adsorbate-free Mo (110) facet, surface Mo atom (bonded to 10 Mo, and to Br of the adsorbate; level with the adsorbate-free surface's top heavy atom; one of 3 alike) beside adsorbed atomic Br, surface coverage 0.89 nm⁻²
functional: r2SCAN+rVV10
shortest Mo–Mo bond length: 2.66 Å
longest Mo-Mo bond distance: 3.16 Å
Mo–Br bond length to the adsorbate: 2.70 Å